Simulation summary

Formula & Space group & Functional & Result \\
\hline
La10In3Sn3 & P-62m & r²SCAN & states at Fermi level with spin-orbit coupling 0.69 per eV per atom \\
Al3 Hf3 Ir1 Si2 & P-62m & r²SCAN & states at Fermi level with spin-orbit coupling 0.51 per eV per atom; cohesive energy with spin-orbit coupling 5.71 eV/atom \\
Cu1 Pt1 Ru1 Ta1 & F-43m & r²SCAN & states at Fermi level with spin-orbit coupling 0.13 per eV per atom; cohesive energy with spin-orbit coupling 6.05 eV/atom \\
CaRhPt & Imma & r²SCAN & states at Fermi level with spin-orbit coupling 0.52 per eV per atom; cohesive energy with spin-orbit coupling 4.93 eV/atom \\